Relaxed structures from a DFT study of Al(CH3CH(CH2)CH3)2(hfac) adsorbed on Al/Cu-terminated θ-CuAl2(101)

They can include metastable forms and reference structures, such as a clean host or a free molecule. Learned potentials proposed many of the starting structures, and made any amorphous part.

A slab (Al65C13Cu32F6H19O2), relaxed in rev-vdW-DF2 with the first 40 atoms held:
137
Lattice="14.366 0 0 -5.9777 13.0633 0 0 0 27.5" pbc="T T F"
Al 4.841 0.175 6
Al 9.481 1.808 6
Al -0.245 3.441 6
Al 4.395 5.074 6
Al 9.035 6.707 6
Al -0.691 8.339 6
Al 3.949 9.972 6
Al 8.589 11.605 6
Cu 0.677 1.055 6.348
Cu 5.317 2.688 6.348
Cu 9.958 4.321 6.348
Cu 0.232 5.954 6.348
Cu 4.872 7.587 6.348
Cu 9.512 9.22 6.348
Cu -0.214 10.852 6.348
Cu 4.426 12.485 6.348
Al 12.49 0.901 6.696
Al 2.764 2.534 6.696
Al 7.404 4.167 6.696
Al -2.322 5.8 6.696
Al 2.318 7.433 6.696
Al 6.958 9.066 6.696
Al -2.768 10.699 6.696
Al 1.872 12.332 6.696
Al 7.045 1.556 7.896
Al 11.685 3.189 7.896
Al 1.959 4.822 7.896
Al 6.599 6.455 7.896
Al -3.127 8.088 7.896
Al 1.513 9.721 7.896
Al 6.153 11.353 7.896
Al -3.573 12.986 7.896
Cu 4.492 1.402 8.244
Cu 9.132 3.035 8.244
Cu -0.594 4.668 8.244
Cu 4.046 6.301 8.244
Cu 8.686 7.934 8.244
Cu -1.04 9.567 8.244
Cu 3.6 11.2 8.244
Cu 8.24 12.833 8.244
Al 10.034 0.65 8.585
Al 0.309 2.266 8.59
Al 4.951 3.917 8.582
Al 9.608 5.545 8.597
Al -0.165 7.186 8.6
Al 4.503 8.81 8.582
Al 9.156 10.431 8.628
Al -0.571 12.089 8.579
Al 2.746 2.507 9.748
Al 2.286 7.392 9.744
Al -2.748 10.68 9.732
Al 1.853 12.294 9.736
Al 12.468 0.842 9.768
Al 7.383 4.116 9.759
Al -2.341 5.765 9.844
Al 6.929 9.009 9.763
Cu -1.45 3.351 10.129
Cu 3.184 5.006 10.145
Cu 2.742 9.891 10.129
Cu 7.375 11.521 10.147
Cu 3.648 0.119 10.151
Cu 8.272 1.73 10.151
Cu 7.829 6.632 10.158
Cu -1.9 8.284 10.229
Al 5.721 1.533 10.526
Al 10.371 3.117 10.48
Al 0.616 4.824 10.537
Al 5.272 6.432 10.508
Al 9.924 8.037 10.533
Al 0.179 9.734 10.546
Al 4.825 11.318 10.506
Al -4.922 13.007 10.483
Al 9.526 5.44 11.589
Al 9.956 0.568 11.667
Al 0.224 2.25 11.679
Al 4.871 3.855 11.662
Al -0.157 7.157 11.672
Al 4.425 8.745 11.668
Al 9.05 10.392 11.662
Al -0.645 12.024 11.705
Cu -3.246 11.817 11.948
Cu 7.436 0.363 12.037
Cu 12.072 1.941 12.037
Cu 2.337 3.646 12.03
Cu 6.982 5.247 12.029
Cu 1.922 8.541 12.035
Cu 6.528 10.136 12.035
Cu -2.711 6.861 12.15
Al 2.759 1.265 12.318
Al 11.985 4.398 12.336
Al 2.388 6.158 12.346
Al 2.005 11.062 12.299
Al 7.41 2.866 12.363
Al 6.942 7.749 12.366
Al -2.811 9.443 12.354
Al 6.514 12.627 12.365
H -0.276 10.851 13.893
H -1.56 12.11 14.007
C -2.492 7.567 14.091
O -2.54 9.062 14.102
H -0.873 6.074 14.381
F 9.49 7.499 14.42
H 0.733 12.999 14.51
C -0.829 11.515 14.601
C -1.2 7.077 14.653
H 9.308 10.229 14.794
H -3.847 12.497 14.84
C 10.694 7.098 14.93
F 10.656 5.742 15.02
C 0.157 12.456 15.3
H 4.713 1.041 15.497
F 1.144 5.964 15.537
H 1.703 10.925 15.539
H 0.716 0.163 15.63
C -0.466 7.752 15.584
Al -1.925 10.133 15.567
H 7.904 10.994 15.574
F 1.892 8.011 15.736
C 8.862 10.488 15.772
C -4.315 12.694 15.823
C 5.419 0.468 16.119
C 0.861 7.185 16.069
O -0.746 8.903 16.148
C 1.179 11.688 16.139
F 10.734 7.569 16.208
H 8.65 9.544 16.296
H 2.328 0.308 16.38
H 6.143 1.177 16.549
C -4.559 11.383 16.575
H 1.934 12.372 16.557
C -3.246 10.66 16.941
H 4.849 0.024 16.951
H 0.695 11.159 16.976
F 0.877 7.053 17.413
H -3.487 9.756 17.529
H -5.08 11.644 17.517
H -2.674 11.307 17.636

A slab (Al65C13Cu32F6H19O2), relaxed in rev-vdW-DF2 with the first 40 atoms held:
137
Lattice="14.366 0 0 -5.9777 13.0633 0 0 0 27.5" pbc="T T F"
Al 4.841 0.175 6
Al 9.481 1.808 6
Al -0.245 3.441 6
Al 4.395 5.074 6
Al 9.035 6.707 6
Al -0.691 8.339 6
Al 3.949 9.972 6
Al 8.589 11.605 6
Cu 0.677 1.055 6.348
Cu 5.317 2.688 6.348
Cu 9.958 4.321 6.348
Cu 0.232 5.954 6.348
Cu 4.872 7.587 6.348
Cu 9.512 9.22 6.348
Cu -0.214 10.852 6.348
Cu 4.426 12.485 6.348
Al 12.49 0.901 6.696
Al 2.764 2.534 6.696
Al 7.404 4.167 6.696
Al -2.322 5.8 6.696
Al 2.318 7.433 6.696
Al 6.958 9.066 6.696
Al -2.768 10.699 6.696
Al 1.872 12.332 6.696
Al 7.045 1.556 7.896
Al 11.685 3.189 7.896
Al 1.959 4.822 7.896
Al 6.599 6.455 7.896
Al -3.127 8.088 7.896
Al 1.513 9.721 7.896
Al 6.153 11.353 7.896
Al -3.573 12.986 7.896
Cu 4.492 1.402 8.244
Cu 9.132 3.035 8.244
Cu -0.594 4.668 8.244
Cu 4.046 6.301 8.244
Cu 8.686 7.934 8.244
Cu -1.04 9.567 8.244
Cu 3.6 11.2 8.244
Cu 8.24 12.833 8.244
Al 10.041 0.643 8.587
Al 0.33 2.295 8.576
Al 4.933 3.912 8.584
Al 9.606 5.534 8.585
Al -0.128 7.184 8.586
Al 4.522 8.82 8.611
Al 9.127 10.455 8.587
Al -0.607 12.064 8.589
Al 12.487 0.883 9.718
Al 7.378 4.113 9.73
Al 2.308 7.387 9.743
Al -2.792 10.646 9.748
Al 1.813 12.281 9.711
Al 2.747 2.476 9.77
Al -2.328 5.753 9.768
Al 6.955 9.028 9.821
Cu 3.642 0.091 10.149
Cu 8.273 1.734 10.129
Cu -1.439 3.369 10.141
Cu 7.841 6.604 10.112
Cu -1.884 8.26 10.139
Cu 3.179 4.986 10.151
Cu 2.763 9.943 10.23
Cu 7.388 11.566 10.258
Al 5.717 1.5 10.498
Al 10.361 3.206 10.498
Al 0.632 4.786 10.523
Al 5.292 6.354 10.478
Al 9.934 8.032 10.514
Al 0.216 9.724 10.543
Al 4.895 11.291 10.495
Al -4.879 12.982 10.521
Al 9.984 0.624 11.546
Al 4.481 8.673 11.586
Al 9.177 10.384 11.561
Al 0.218 2.207 11.707
Al 4.863 3.816 11.657
Al 9.516 5.494 11.685
Al -0.19 7.128 11.651
Al -0.572 11.996 11.691
Cu 7.444 0.33 11.983
Cu 12.067 2.007 11.99
Cu 2.338 3.604 12.045
Cu 6.99 5.2 12.014
Cu -2.72 6.882 12.035
Cu 1.941 8.504 11.994
Cu -3.12 11.78 12.033
Cu 6.635 10.091 12.143
Al 7.382 2.834 12.286
Al 6.979 7.644 12.291
Al -2.681 9.395 12.345
Al 2.786 1.222 12.354
Al 12.062 4.494 12.364
Al 2.319 6.107 12.35
Al 6.456 12.722 12.427
Al 2.624 11.308 12.498
H 9.349 1.608 13.895
C 6.384 10.702 14.127
O 6.019 12.128 14.132
O 3.458 11.256 14.233
F 8.633 11.42 14.46
C 5.343 9.811 14.634
C 4.008 10.036 14.644
F 1.818 9.115 14.759
F 8.185 9.296 14.819
H 7.04 1.206 14.944
C 9.836 1.419 14.872
H 10.721 2.085 14.878
C 7.679 10.557 14.912
H 8.087 3.637 14.988
H 5.685 8.854 15.037
Al 4.506 12.632 15.168
C 3.042 9.144 15.371
F 3.494 7.873 15.463
C 7.545 1.048 15.913
C 8.571 3.355 15.94
C 8.849 1.849 15.983
H 9.503 3.934 16.021
H 1.742 13.027 16.014
F 7.553 10.806 16.244
H 12.468 1.216 16.322
F 2.8 9.579 16.637
H 6.847 1.348 16.709
H 7.898 3.664 16.756
H 9.316 1.635 16.962
H 5.331 11.181 17.129
C 4.772 12.129 17.06
H 7.499 13.043 17.108
C 12.702 0.739 17.289
H 3.787 11.902 17.509
C 11.461 0.119 17.945
H 13.139 1.516 17.934
H 10.749 0.944 18.131
H 6.58 11.771 19.185
C 5.851 12.588 19.309
H 4.965 12.172 19.812
H 12.277 0.28 19.973

A slab (Al65C13Cu32F6H19O2), relaxed in rev-vdW-DF2 with the first 40 atoms held:
137
Lattice="14.366 0 0 -5.9777 13.0633 0 0 0 27.5" pbc="T T F"
Al 4.841 0.175 6
Al 9.481 1.808 6
Al -0.245 3.441 6
Al 4.395 5.074 6
Al 9.035 6.707 6
Al -0.691 8.339 6
Al 3.949 9.972 6
Al 8.589 11.605 6
Cu 0.677 1.055 6.348
Cu 5.317 2.688 6.348
Cu 9.958 4.321 6.348
Cu 0.232 5.954 6.348
Cu 4.872 7.587 6.348
Cu 9.512 9.22 6.348
Cu -0.214 10.852 6.348
Cu 4.426 12.485 6.348
Al 12.49 0.901 6.696
Al 2.764 2.534 6.696
Al 7.404 4.167 6.696
Al -2.322 5.8 6.696
Al 2.318 7.433 6.696
Al 6.958 9.066 6.696
Al -2.768 10.699 6.696
Al 1.872 12.332 6.696
Al 7.045 1.556 7.896
Al 11.685 3.189 7.896
Al 1.959 4.822 7.896
Al 6.599 6.455 7.896
Al -3.127 8.088 7.896
Al 1.513 9.721 7.896
Al 6.153 11.353 7.896
Al -3.573 12.986 7.896
Cu 4.492 1.402 8.244
Cu 9.132 3.035 8.244
Cu -0.594 4.668 8.244
Cu 4.046 6.301 8.244
Cu 8.686 7.934 8.244
Cu -1.04 9.567 8.244
Cu 3.6 11.2 8.244
Cu 8.24 12.833 8.244
Al 10.046 0.634 8.585
Al 0.317 2.286 8.584
Al 4.968 3.922 8.611
Al 9.572 5.556 8.589
Al -0.159 7.166 8.59
Al 4.507 8.809 8.586
Al 9.165 10.459 8.574
Al -0.595 12.076 8.584
Al 2.753 2.486 9.738
Al -2.347 5.748 9.748
Al 2.259 7.386 9.717
Al 6.955 9.042 9.717
Al 1.846 12.274 9.742
Al 12.481 0.858 9.755
Al 7.4 4.134 9.825
Al -2.784 10.641 9.768
Cu 3.628 0.086 10.149
Cu 8.286 1.708 10.115
Cu -1.439 3.362 10.139
Cu -1.889 8.255 10.149
Cu 2.736 9.902 10.131
Cu 7.396 11.53 10.135
Cu 3.208 5.047 10.233
Cu 7.832 6.669 10.262
Al 5.742 1.454 10.482
Al 10.378 3.14 10.513
Al 0.659 4.826 10.543
Al 5.339 6.393 10.495
Al 9.933 8.08 10.521
Al 0.187 9.669 10.501
Al 4.831 11.364 10.496
Al -4.897 12.947 10.517
Al 4.441 8.786 11.537
Al 0.252 2.222 11.646
Al 4.927 3.774 11.582
Al 9.617 5.486 11.571
Al 9.971 0.595 11.673
Al -0.126 7.101 11.693
Al 9.057 10.37 11.701
Al -0.665 11.983 11.657
Cu 7.444 0.299 12.02
Cu 12.09 1.987 12.031
Cu 2.382 3.597 11.983
Cu -2.675 6.881 12.034
Cu 1.911 8.499 11.993
Cu 6.542 10.162 11.982
Cu -3.192 11.767 12.043
Cu 7.069 5.211 12.154
Al 2.76 1.201 12.344
Al 7.433 2.755 12.291
Al 12.127 4.496 12.346
Al 1.846 10.989 12.324
Al 6.557 12.669 12.331
Al -2.744 9.386 12.352
Al 3.052 6.408 12.5
Al 6.854 7.81 12.465
H 4.424 9.898 13.892
C 6.783 5.808 14.143
O 3.853 6.315 14.246
O 6.395 7.23 14.181
F 9.028 6.535 14.484
C 5.753 4.887 14.62
C 4.415 5.091 14.626
F 2.233 4.149 14.704
H 3.865 12.276 14.69
H 3.014 9.314 14.773
F 8.58 4.419 14.883
C 8.069 5.679 14.941
C 4.107 9.48 14.868
H 6.11 3.926 14.999
H 6.219 11.305 15.077
Al 4.881 7.687 15.236
F 3.927 2.878 15.316
C 3.462 4.149 15.308
H 2.483 11.63 15.607
C 3.564 11.836 15.657
C 4.368 10.562 15.937
C 5.858 10.892 16.036
F 7.914 5.965 16.261
H 6.468 10.002 16.256
H 3.73 12.598 16.435
F 3.223 4.492 16.601
H 6.059 11.638 16.82
H 4.03 10.172 16.915
C 4.924 7.073 17.118
H 5.391 6.077 17.212
H 3.848 6.891 17.322
H 7.413 8.346 17.297
H 5.088 8.994 18.125
C 5.47 7.966 18.255
C 6.998 8.037 18.268
H 7.427 7.052 18.507
H 7.351 8.75 19.029
C 4.966 7.471 19.617
H 3.867 7.474 19.661
H 5.306 6.438 19.798
H 5.343 8.1 20.438

A slab (Al65C13Cu32F6H19O2), relaxed in rev-vdW-DF2 with the first 40 atoms held:
137
Lattice="14.366 0 0 -5.9777 13.0633 0 0 0 27.5" pbc="T T F"
Al 4.841 0.175 6
Al 9.481 1.808 6
Al -0.245 3.441 6
Al 4.395 5.074 6
Al 9.035 6.707 6
Al -0.691 8.339 6
Al 3.949 9.972 6
Al 8.589 11.605 6
Cu 0.677 1.055 6.348
Cu 5.317 2.688 6.348
Cu 9.958 4.321 6.348
Cu 0.232 5.954 6.348
Cu 4.872 7.587 6.348
Cu 9.512 9.22 6.348
Cu -0.214 10.852 6.348
Cu 4.426 12.485 6.348
Al 12.49 0.901 6.696
Al 2.764 2.534 6.696
Al 7.404 4.167 6.696
Al -2.322 5.8 6.696
Al 2.318 7.433 6.696
Al 6.958 9.066 6.696
Al -2.768 10.699 6.696
Al 1.872 12.332 6.696
Al 7.045 1.556 7.896
Al 11.685 3.189 7.896
Al 1.959 4.822 7.896
Al 6.599 6.455 7.896
Al -3.127 8.088 7.896
Al 1.513 9.721 7.896
Al 6.153 11.353 7.896
Al -3.573 12.986 7.896
Cu 4.492 1.402 8.244
Cu 9.132 3.035 8.244
Cu -0.594 4.668 8.244
Cu 4.046 6.301 8.244
Cu 8.686 7.934 8.244
Cu -1.04 9.567 8.244
Cu 3.6 11.2 8.244
Cu 8.24 12.833 8.244
Al 10.038 0.633 8.591
Al 0.308 2.282 8.584
Al 4.966 3.913 8.595
Al 9.563 5.553 8.601
Al -0.135 7.176 8.582
Al 4.518 8.798 8.628
Al 9.152 10.456 8.579
Al -0.584 12.081 8.585
Al -2.353 5.759 9.744
Al 6.976 9.049 9.739
Al -2.788 10.66 9.735
Al 12.474 0.867 9.76
Al 2.742 2.484 9.758
Al 7.383 4.133 9.842
Al 2.291 7.378 9.764
Al 1.852 12.271 9.766
Cu 3.631 0.096 10.15
Cu 8.274 1.718 10.128
Cu -1.458 3.372 10.146
Cu -1.897 8.258 10.129
Cu 2.739 9.887 10.147
Cu 3.188 5 10.156
Cu 7.828 6.65 10.227
Cu 7.396 11.548 10.155
Al 5.728 1.484 10.479
Al 10.34 3.192 10.539
Al 0.631 4.799 10.509
Al 5.282 6.412 10.533
Al 9.904 8.101 10.549
Al 0.189 9.682 10.506
Al 4.807 11.37 10.482
Al -4.898 12.961 10.528
Al 4.883 3.808 11.589
Al 9.947 0.615 11.674
Al 0.232 2.223 11.661
Al 9.565 5.521 11.682
Al -0.212 7.112 11.669
Al 4.415 8.762 11.678
Al 9.08 10.391 11.714
Al -0.662 11.995 11.666
Cu 7.429 0.306 12.033
Cu 12.064 2.006 12.03
Cu 2.342 3.616 12.029
Cu -2.718 6.907 12.035
Cu 1.893 8.503 12.037
Cu 6.478 10.188 11.96
Cu -3.182 11.795 12.036
Cu 7.002 5.231 12.145
Al 7.34 2.764 12.33
Al 12.111 4.523 12.346
Al 6.941 7.817 12.35
Al -2.626 9.432 12.298
Al 6.481 12.679 12.346
Al 2.774 1.235 12.361
Al 2.308 6.117 12.365
Al 1.878 10.994 12.363
H 9.52 9.229 13.897
H 8.17 10.422 14.02
C 7.232 5.937 14.082
O 7.272 7.429 14.082
H 8.763 4.358 14.396
F 4.862 6.111 14.447
H -3.952 11.449 14.515
C 8.943 9.871 14.606
C 8.493 5.382 14.652
F 5.834 4.206 14.946
C 6.019 5.552 14.918
C -4.49 10.863 15.301
F 10.796 4.169 15.516
H -2.854 9.424 15.507
H 8.346 12.406 15.528
C 9.27 6.03 15.568
Al 7.894 8.459 15.569
F -2.73 6.176 15.747
C 10.565 5.396 16.06
O 9.063 7.204 16.116
C -3.419 10.144 16.123
C -5.27 11.877 16.14
F 6.124 5.952 16.216
H 5.493 8.6 16.366
H -2.702 10.863 16.55
H -4.596 12.63 16.574
C 6.443 8.959 16.805
H 6.356 10.064 16.819
H -3.867 9.574 16.953
H 8.564 11.382 16.967
F 10.558 5.247 17.402
H 6.661 7.357 18.244
C 6.551 8.457 18.259
H 8.717 8.743 18.443
H 4.394 8.345 18.586
C 7.787 9.032 18.957
H 7.739 10.134 18.984
C 5.285 8.786 19.058
H 5.134 9.877 19.107
H 7.862 8.677 19.996
H 5.347 8.407 20.09
